Simulation summary

| Crystal | Case | Method | Result |
|---|---|---|---|
| transition state of the gas-phase ligand exchange WH2Cp2 + SiH2I2 → WHCp2I + SiH3I | along the singlet reaction coordinate | ωB97X-D3(BJ) | forming Si–H bond length 1.49 Å; Mayer's bond order for the nascent silicon-hydrogen bond 0.70 |
| the second transition state in the aqueous cleavage of the Si-H bond of SiH3-H by NH2O⁻ | 3 further explicit waters, etchant at 1 mol/L, associative path; at this point: Si-H breaks and H transfer | B3LYP-D4/C-PCM | distance between the central Si and the leaving H 2.041 Å; magnitude of the imaginary vibrational frequency 753 cm-1 |